DFT results

formula, case, theory, remark, energy to desorb the etch product [eV]
"fluorinated monoclinic HfO2(-111), with 18.3 F per nm²", "reaction HfH4* → Hf vacancy + HfH4(g) at a top Hf atom (originally bonded to 6 F; already out on the surface, 6.3 Å from its lattice site), in a rebuilt form of the surface, 1.31 nm² cell", RPBE//r²SCAN+rVV10, "not checked against measurements; the last uptake includes an O atom's return to its site; the surface has many rebuilt forms, and lower ones may exist; the surface is metastable, as it has a lower form", 2.09